{"formula": "Sc2YAl2N5", "sg": "R3m", "case": "+1.5% biaxial strain in the (0001) plane", "xc": "PET-OMat-S+D3(BJ) (machine-learned potential)", "energy relative to the unstrained cell [meV/atom]": 7.168, "mean in-plane stress, positive in tension [GPa]": 6.979}
{"formula": "CaMg5As4", "sg": "P-3m1", "case": "(10-10) in-plane biaxial strain of -3%", "xc": "LDA", "energy relative to the unstrained cell [meV/atom]": 13.32, "mean in-plane stress, positive in tension [GPa]": -3.466}
{"formula": "lead metatantalate (PbTa2O6)", "sg": "P4/mmm", "case": "+0.75% uniaxial strain parallel to [001]", "xc": "PBEsol", "energy relative to the unstrained cell [meV/atom]": 0.780, "uniaxial stress, positive in tension [GPa]": 2.381}
{"formula": "SnGeSeTe", "sg": "R3m", "case": "(0001) in-plane biaxial strain of -3%", "xc": "r²SCAN", "energy relative to the unstrained cell [meV/atom]": 12.06, "mean in-plane stress, positive in tension [GPa]": -2.166}
{"formula": "SnGe6C", "sg": "P3m1", "case": "+0.75% uniaxial strain along [0001]", "xc": "MACE-MPA-0 (machine-learned potential)", "energy relative to the unstrained cell [meV/atom]": 0.341, "uniaxial stress, positive in tension [GPa]": 0.672}
{"formula": "chalcopyrite silver aluminium telluride", "case": "(110) in-plane biaxial strain of +1.6%", "xc": "PBEsol", "energy relative to the unstrained cell [meV/atom]": 3.794, "mean in-plane stress, positive in tension [GPa]": 1.267}
{"formula": "LaTiTaO6", "sg": "P-31c", "case": "(0001) in-plane biaxial strain of -0.5%", "xc": "r²SCAN", "energy relative to the unstrained cell [meV/atom]": 0.673, "mean in-plane stress, positive in tension [GPa]": -1.601}
{"formula": "monoclinic aluminium niobate", "case": "-1.5% uniaxial strain parallel to [010]", "xc": "PBEsol", "energy relative to the unstrained cell [meV/atom]": 2.337, "uniaxial stress, positive in tension [GPa]": -4.241}
{"formula": "In2Ga2PSb3", "sg": "P3m1", "case": "+1.6% uniaxial strain parallel to [0001]", "xc": "PBEsol", "energy relative to the unstrained cell [meV/atom]": 2.173, "uniaxial stress, positive in tension [GPa]": 1.476}
{"formula": "Cs2LiInCl6", "sg": "P-3m1", "case": "+0.75% uniaxial strain along [1-100]", "xc": "PET-OMat-S (machine-learned potential)", "energy relative to the unstrained cell [meV/atom]": 0.110, "uniaxial stress, positive in tension [GPa]": 0.149}
{"formula": "ZrSi2C3", "sg": "Imm2", "case": "+3% uniaxial strain along [010]", "xc": "r²SCAN", "energy relative to the unstrained cell [meV/atom]": 6.869, "uniaxial stress, positive in tension [GPa]": 5.996}
{"formula": "CsClF6", "sg": "R-3m", "case": "-1% uniaxial strain parallel to [11-20]", "xc": "SCAN+rVV10", "energy relative to the unstrained cell [meV/atom]": 0.162, "uniaxial stress, positive in tension [GPa]": -0.156}
{"formula": "InGaS2", "sg": "R3m", "case": "(0001) in-plane biaxial strain of -1%", "xc": "SevenNet-l3i5+D3(BJ) (machine-learned potential)", "energy relative to the unstrained cell [meV/atom]": 1.683, "mean in-plane stress, positive in tension [GPa]": -1.151}
{"formula": "silicon dioxide (SiO2)", "sg": "Cc", "case": "(010) in-plane biaxial strain of +1.6%", "xc": "MACE-MPA-0 (machine-learned potential)", "energy relative to the unstrained cell [meV/atom]": 2.233, "mean in-plane stress, positive in tension [GPa]": 1.413}
{"formula": "InAlSTe", "sg": "Pm", "case": "(001) in-plane biaxial strain of -1%", "xc": "PET-OMAD-S+D3(BJ) (machine-learned potential)", "remark": "doubtful: it relaxed to a cell whose proportions differ from the given one's by over 8%", "energy relative to the unstrained cell [meV/atom]": 0.934, "mean in-plane stress, positive in tension [GPa]": -0.656}
{"formula": "Cd3Hg2S5", "sg": "R3m", "case": "ε = -3% along [0001], all other strain components zero", "xc": "SevenNet-l3i5+D3(BJ) (machine-learned potential)", "energy relative to the unstrained cell [meV/atom]": 5.935, "uniaxial stress, positive in tension [GPa]": -2.472}
{"formula": "YScV2O8", "sg": "I-4", "case": "+1.5% biaxial strain parallel to (001), zero out-of-plane strain", "xc": "MS-PBEl", "energy relative to the unstrained cell [meV/atom]": 4.780, "mean in-plane stress, positive in tension [GPa]": 4.985}
{"formula": "ScGaAl2N4", "sg": "R3m", "case": "+2.25% biaxial strain in the (0001) plane, other dimensions held", "xc": "PBEsol", "energy relative to the unstrained cell [meV/atom]": 14.63, "mean in-plane stress, positive in tension [GPa]": 8.892}
{"formula": "zinc-blende SiGe", "sg": "F-43m", "case": "+1.2% biaxial strain in the (110) plane", "xc": "GFN1-xTB (tight binding)", "energy relative to the unstrained cell [meV/atom]": 2.968, "mean in-plane stress, positive in tension [GPa]": 1.727}
{"formula": "zinc-blende InSb", "sg": "F-43m", "case": "+3.6% uniaxial strain along [110], other dimensions held", "xc": "PBEsol", "energy relative to the unstrained cell [meV/atom]": 8.600, "uniaxial stress, positive in tension [GPa]": 2.525}
{"formula": "MgZn4Se5", "sg": "I-4m2", "case": "-4.5% biaxial strain in the (001) plane", "xc": "LDA", "energy relative to the unstrained cell [meV/atom]": 20.55, "mean in-plane stress, positive in tension [GPa]": -3.461}
{"formula": "L21 ZrPd2Al", "case": "(001) in-plane biaxial strain of +1%", "xc": "MACE-MPA-0 (machine-learned potential)", "energy relative to the unstrained cell [meV/atom]": 0.404, "mean in-plane stress, positive in tension [GPa]": 0.417}
{"formula": "herzenbergite (tin(II) sulfide)", "case": "(001) in-plane biaxial strain of -1.5%", "xc": "r²SCAN", "energy relative to the unstrained cell [meV/atom]": 1.432, "mean in-plane stress, positive in tension [GPa]": -0.610}
{"formula": "CsRbLi2I4", "sg": "Imm2", "case": "+2% biaxial strain parallel to (100), zero out-of-plane strain", "xc": "PBEsol", "energy relative to the unstrained cell [meV/atom]": 2.801, "mean in-plane stress, positive in tension [GPa]": 0.539}
{"formula": "thorium nitride bromide (ThNBr)", "sg": "P4/nmm", "case": "(001) in-plane biaxial strain of -1%", "xc": "LDA", "remark": "doubtful: it relaxed to a cell whose proportions differ from the given one's by over 8%", "energy relative to the unstrained cell [meV/atom]": 2.138, "mean in-plane stress, positive in tension [GPa]": -1.700}
{"formula": "K2ScSbTe3S", "sg": "Pm", "case": "+2.4% uniaxial strain along [001], other dimensions held", "xc": "r²SCAN", "energy relative to the unstrained cell [meV/atom]": 2.764, "uniaxial stress, positive in tension [GPa]": 1.125}
{"formula": "monoclinic zinc tungstate", "case": "ε = +2.4% along [001], all other strain components zero", "xc": "r²SCAN", "energy relative to the unstrained cell [meV/atom]": 5.696, "uniaxial stress, positive in tension [GPa]": 6.780}
{"formula": "ScRuCo2C", "sg": "P4/mmm", "case": "-2% biaxial strain in the (001) plane", "xc": "HSE06", "remark": "doubtful", "energy relative to the unstrained cell [meV/atom]": 12.86, "mean in-plane stress, positive in tension [GPa]": -9.198}
{"formula": "RbScO2", "sg": "P63/mmc", "case": "-1% uniaxial strain parallel to [1-100]", "xc": "MS0", "energy relative to the unstrained cell [meV/atom]": 1.139, "uniaxial stress, positive in tension [GPa]": -2.045}
{"formula": "beta-arsenic tritelluride", "sg": "R-3m", "case": "(0001) in-plane biaxial strain of -1.6%", "xc": "PET-OMAD-S+D3(BJ) (machine-learned potential)", "energy relative to the unstrained cell [meV/atom]": 2.427, "mean in-plane stress, positive in tension [GPa]": -0.927}
{"formula": "Be2Hg2ZnS5", "sg": "I-4m2", "case": "ε = -3.6% along [110], all other strain components zero", "xc": "r²SCAN", "energy relative to the unstrained cell [meV/atom]": 8.164, "uniaxial stress, positive in tension [GPa]": -3.771}
{"formula": "pyrite-type SiN2", "case": "+2% uniaxial strain parallel to [111]", "xc": "r²SCAN", "energy relative to the unstrained cell [meV/atom]": 7.848, "uniaxial stress, positive in tension [GPa]": 17.07}